DFT results

Crystal, Theory, Remark, Result, expt.
InGaO3(11-20) with a PtGe2(010) overlayer, r2SCAN+rVV10 with HSE06 band edges, this method failed a lab check: a barrier's change between two metals on one substrate, Schottky barrier to the conduction band -0.0476 eV; Schottky barrier to the valence band 3.34 eV, -
Pt3Sn(111)–polar orthorhombic hafnia-type ZrO2(210) interface, r2SCAN+rVV10 with HSE06 band edges, -, Schottky barrier to the conduction band 2.64 eV, -
Sc/Si(110) contact, r2SCAN with HSE06 band edges, -, Schottky barrier to the conduction band 0.361 eV; Schottky barrier to the valence band 0.757 eV, "Sc on Si: Schottky barrier for electrons = 0.3 eV (lightly doped n-type, diode saturation current); Sc on Si (amorphous, a-Si:H): Schottky barrier for holes = 0.97 eV (film, hydrogenated amorphous Si, p-type, no intentional insulating layer, dark I-V)"
SnO2(100) with a Ta4AlC3(0001) overlayer, r2SCAN+rVV10 with HSE06 band edges, this method failed a lab check: a barrier's change between two metals on one substrate, Schottky barrier to the conduction band -0.511 eV; Schottky barrier to the valence band 3.36 eV, -
ZnTe(110) with a Fe(110) overlayer, r2SCAN+rVV10 with HSE06 band edges, this method failed a lab check: a barrier's change between two metals on one substrate, Schottky barrier to the conduction band 0.821 eV; Schottky barrier to the valence band 1.21 eV, -
Fm-3m Ag(100) on I4/mmm XeF2(101), r2SCAN+rVV10 with HSE06 band edges, this method failed a lab check: a barrier's change between two metals on one substrate, Schottky barrier to the conduction band 0.873 eV; Schottky barrier to the valence band 3.01 eV, -
"NaYS2(10-14) with an Ag(110) overlayer, fit 4", r2SCAN+rVV10 with HSE06 band edges, this method failed a lab check: a barrier's change between two metals on one substrate, Schottky barrier to the conduction band 0.549 eV; Schottky barrier to the valence band 2.63 eV, -
AlSb(110) with a NiSi(001) overlayer, r2SCAN+rVV10 with HSE06 band edges, this method failed a lab check: a barrier's change between two metals on one substrate, Schottky barrier to the conduction band 0.921 eV; Schottky barrier to the valence band 0.633 eV, -
GeAsSe(001) with a Mg(10-10) overlayer, r2SCAN+rVV10 with HSE06 band edges, this method failed a lab check: a barrier's change between two metals on one substrate, Schottky barrier to the conduction band 0.990 eV; Schottky barrier to the valence band 1.29 eV, -
GeAsSe(001) with a hexagonal NbN(10-10) overlayer, r2SCAN+rVV10 with HSE06 band edges, this method failed a lab check: a barrier's change between two metals on one substrate, Schottky barrier to the conduction band 1.72 eV; Schottky barrier to the valence band 0.560 eV, -
RbLuS2(10-14) with a V3B4(001) overlayer, r2SCAN+rVV10 with HSE06 band edges, this method failed a lab check: a barrier's change between two metals on one substrate, Schottky barrier to the conduction band 0.743 eV; Schottky barrier to the valence band 2.49 eV, -
NbSi2/In2AsP(110) contact, r2SCAN with HSE06 band edges, this method failed a lab check: a barrier's change between two contacts on one III–V crystal; this method failed a lab check: a barrier's change between two nitrides or other such compounds on Si or Ge, Schottky barrier to the conduction band -0.188 eV; Schottky barrier to the valence band 0.939 eV, -
GaP(110) with a Ta3AlC2(0001) overlayer, r2SCAN+rVV10 with HSE06 band edges, this method failed a lab check: a barrier's change between two metals on one substrate, Schottky barrier to the conduction band 0.828 eV; Schottky barrier to the valence band 1.38 eV, -
Cu2CdGeS4(010) with a NdGa2(10-11) overlayer, r2SCAN+rVV10 with HSE06 band edges, this method failed a lab check: a barrier's change between two metals on one substrate; 4f levels left out, Schottky barrier to the conduction band 0.602 eV; Schottky barrier to the valence band 1.10 eV, -
Cu2HgSiS4(010) with a LaGa2(0001) overlayer, r2SCAN+rVV10 with HSE06 band edges, this method failed a lab check: a barrier's change between two metals on one substrate, Schottky barrier to the conduction band 0.686 eV; Schottky barrier to the valence band 0.954 eV, -
KBr(100) with a Ru(0001) overlayer, r2SCAN+rVV10 with HSE06 band edges, this method failed a lab check: a barrier's change between two metals on one substrate, Schottky barrier to the conduction band 1.81 eV; Schottky barrier to the valence band 3.71 eV, -